Computed values

Zr–O bond cleavage by HCl in the zirconium silicate cluster model Zr(OH)3-OSi(OH)3 in aqueous solution (route starting with metal binding of the new group, in 1 M pre-associated etchant with 3 extra explicit solvent waters) was studied in ωB97M-V/SMD//B3LYP-D4 (remark: this method missed its lab check; the vibrations don't confirm a saddle; includes the metal's uptake of water; the metal may hold too few waters; forms with a further bridge, which can be much lower, were left out), where its electronic energy of the third transition state relative to the separated reactants (Zr-O breaks) equals -89.0 kJ/mol.
Within ωB97M-V/SMD//B3LYP-D4, the Si–N bond-breaking reaction between HF2⁻ and a cluster mimicking silicon nitride (Si(OH)F2-NHSiH3) under aqueous conditions (associative attack at 1 molar etchant, with 3 more water molecules included explicitly) (remark: this method missed its lab check; no saddle was found, so a constrained structure stands in for it) is found to have an electronic energy of the third transition state relative to the separated reactants (Si-N breaks) of -59.1 kJ/mol.
the aqueous cleavage of the Si-N bond of Si(NH2)2-NH in the ring Si(NH2)2NH(SiH2NH)2 (a cluster model of silicon nitride) by F⁻ (associative attack at 1 molar etchant, with 3 more water molecules included explicitly) was studied in ωB97M-V/SMD//B3LYP-D4 (remark: this method missed its lab check), where its electronic energy of the third transition state relative to the separated reactants (Si-N breaks) equals -2.0 kJ/mol and its electronic energy of the product complex relative to the separated reactants equals -71.9 kJ/mol.
Within ωB97M-V/SMD//B3LYP-D4, the NH3-assisted oxidation by H2O2 in water of the Ge-Si bond in a GeH2(SiH3)-SiH3 cluster representing SiGe (stepwise oxidation by 1 molar preassociated etchant with 3 added explicit waters) (remark: this method missed its lab check; the vibrations don't confirm a saddle) is found to have an electronic energy of the third transition state relative to the separated reactants (Ge-O forms, O-O breaks and 2 H transfers) of 20.6 kJ/mol.
silicon–carbon bond cleavage by HF under aqueous conditions for SiC or SiCO modeled as the cluster Si(OH)3-CH2SiH3 (dissociative mechanism, 3 additional explicit waters, etchant concentration 1 mol/L) was studied in ωB97M-V/SMD//B3LYP-D4 (remark: this method missed its lab check; no saddle was found, so a constrained structure stands in for it), where its electronic energy of the third transition state relative to the separated reactants (Si-F forms and 3 H transfers) equals 90.0 kJ/mol.
Within ωB97M-V/SMD//B3LYP-D4, the aqueous oxidation of the Si-H bond of Si(SiH3)(NH2)(OH)-H (a cluster model of silicon with nitrogen) by H2O2 (extra explicit H2O: 3, etchant: 1 mol/L, reaction type: multistep oxidation) (remark: this method missed its lab check; probably too high, as this functional overestimates saddles with a long O-O bond) is found to have an electronic energy of the third transition state relative to the separated reactants (H-O forms, Si-H breaks, O-O breaks and 2 H transfers) of 16.8 kJ/mol.
the combined attack of HF and H3O⁺ on a GeCl2(OH)-OGeH3 cluster representing GeO2 with Ge–O bond rupture in aqueous medium (3 extra explicit H2O, [preassociated etchant] = 1 M, associative mechanism) was studied in ωB97M-V/SMD//B3LYP-D4 (remark: this method missed its lab check; no saddle was found, so a constrained structure stands in for it), where its electronic energy of the third transition state relative to the separated reactants (Ge-O breaks) equals -38.1 kJ/mol.